DFT results

| crystal | space group | case | functional | remark | formation enthalpy [eV] |
|---|---|---|---|---|---|
| Ni4 P2 Yb1 | No. 136 | neutral vacancy on the phosphorus sublattice, 28-atom supercell, elemental reference states | HSE | doubtful: it includes the strain energy of another functional's geometry | 3.10 |
| Sc4TiN5 | I4/mmm | neutral Sc vacancy (site 1 of 2), 50-atom cell, from the pure elements | PET-OMat-S (machine-learned potential) | - | 5.94 |
| Ba2 Ga1 Nb1 O6 | No. 123 | neutral niobium on the gallium site, 40-atom supercell, elemental reference states | r²SCAN | - | -2.63 |
| Te3 V2 | No. 167 | neutral vanadium on the tellurium site, 30-atom supercell, Te-rich conditions | GGA-PBEsol | - | 4.45 |
| ScTi5N6 | C2/m | neutral N vacancy (site 1 of 2), 36-atom cell, from the pure elements | GGA-PBEsol | - | 2.90 |
| Ge4 Se1 Sn4 Te7 | No. 1 | neutral tellurium on the germanium site (site 2 of 4), 32-atom supercell, elemental reference states | LDA | doubtful: it includes the strain energy of another functional's geometry | 0.77 |
| ordered WSe1.5Te0.5 | No. 187 | neutral tellurium on the selenium site (site 1 of 3), 36-atom supercell, elemental reference states | HSE | doubtful: it includes the strain energy of another functional's geometry | 0.78 |
| CaPt2B2C | I4/mmm | neutral Pt interstitial, 30-atom cell, from the pure elements | GGA-PBEsol | - | 2.87 |
| Cd5 Hg2 S6 Se1 | No. 44 | neutral cadmium on the mercury site (next to 4 S), 28-atom supercell, elemental reference states | GGA-PBEsol | - | -0.88 |
| SrMgInAl2 | Imm2 | neutral Mg-on-Al antisite (8-fold site), 25-atom cell, from the pure elements | HSE | doubtful: it includes the strain energy of another functional's geometry | 0.17 |
| Co1 Hf1 Sn1 | No. 190 | neutral tin on the cobalt site (10-fold site), 36-atom supercell, elemental reference states | MS-PBEl | doubtful: it includes the strain energy of another functional's geometry | 1.78 |
| Ge1 Nb2 Sb2 Si1 | No. 115 | neutral niobium on the antimony site, 24-atom supercell, elemental reference states | optB86b-vdW | doubtful: it includes the strain energy of another functional's geometry | 2.46 |